Simulation summary

r2SCAN meta-GGA gives a (112̄0)-oriented surface of Pd-Zn-Al compound Pd₄ZnAl₃ [R3̄m] an adsorption energy of whole H2S in r2SCAN of -0.28 eV.
r2SCAN meta-GGA predicts that the (010) surface of NdNiGa4 [Cmcm] has an adsorption energy of whole H2S in r2SCAN of -0.83 eV.
r2SCAN meta-GGA gives a (001)-oriented surface of Pt₇InSi₂ (platinum indium silicide) [I4/mmm] an adsorption energy of whole H2S in r2SCAN of -0.93 eV.
r2SCAN meta-GGA predicts that a (010)-oriented surface of nickel monoboride (NiB) [Cmcm] has an adsorption energy of whole H2S in r2SCAN of -0.45 eV.